Simulation summary

When orthorhombic NiCrCdO$_4$ in Cmcm is calculated with PBE+U, the atomic volume is 13 Å^3/atom.